DFT results

Compound & System & Theory & Remark & Stable charge across the gap of Si0.25Ge0.75 [e] \\
\hline
regular Si-Si bond with an added O atom near the SiO2/relaxed Si0.25Ge0.75(001) interface & 0.7 Å into the Si0.25Ge0.75 from interface 2 & HISS & one site in one model; shallow levels aren't counted & 0.00 \\